hybrid DFT (HSE06) run on nitrided 4H-SiC/SiO2 stack with (0001) and (000-1) interfaces, Si atom (bonded to 1 H at 1.48 Å and 3 C at 1.87 to 1.90 Å; bonded to the added H; 0.7 Å into the 4H-SiC from the interface at the Si face (0001) of 4H-SiC) at an O vacancy with added 2 H (charge 0; 1.3 Å into the amorphous SiO2 from the interface at the Si face (0001) of 4H-SiC) in a stack (remark: one small model of the interface) finished: q_Si (IAO, ground state) = 0.90 e